DFT results

- trigonal SrSbBiO6 (space group P312, #149): mBJ calculated electronic band gap 3.2 eV
- tetragonal Mg3TiAg4 (space group P4/mmm, #123): SOGGA D(E) averaged from about 0.2 eV below to about 0.2 eV above E_F 0.603 states/eV per atom